## a-InGaZnO4 (cooling rate 3 K/ps), In atom (neighbours O at 2.06, 2.07, 2.17, 2.21 and 2.49 Å; nearest metal Zn at 3.09 Å; 2.6 Å from the defect) at an O vacancy (charge +1; the missing O was bonded to 2 In, 1 Ga and 1 Zn; nearest metals Ga at 1.5 Å, Zn at 2.0 Å, In at 2.1 Å, In at 2.6 Å and Zn at 3.3 Å)
LAK on r²SCAN geometries results
remark: a learned potential made the glass; this form is never the stable one in HSE06
local s spin magnetization inside the PAW sphere: 0.001 electrons
l = 1 projected spin population in the atom's PAW augmentation sphere: -0.001 electrons
local d spin magnetization in the PAW sphere: 0.001 electrons